Calculations on Sn incorporated on the Mg sublattice (Sn_{Mg}) (next to 1 Mg, 3 Ru and 12 Zn) in Mg3RuZn8 in #156 (substituted fraction x = 1/9) with SOGGA yield a density of states N(E) averaged over approximately EF ± 0.4 eV of 0.257 states/eV per atom.
With optB88-vdW, we obtain for a neutral Mo-site vacancy (V_{Mo}) in TiMoAlC in #186 (32-atom supercell) a density of states N(E) averaged over approximately EF ± 0.4 eV of 0.462 states/eV per atom.
Calculations on a neutral H interstitial in Sr2WAgO6 in C2/m (30-atom cell) with hybrid DFT (HSE06) (remark: doubtful: a missing or small moment may come from starting with too little spin, or none) yield a density of states N(E) averaged over approximately EF ± 0.4 eV of 0.176 states/eV per atom.
With hybrid DFT (HSE06), we obtain for a neutral Pd antisite on the Zr site (Pd_{Zr}) in HfZr2Pd in #123 (32-atom supercell) a density of states N(E) averaged over approximately EF ± 0.4 eV of 0.736 states/eV per atom.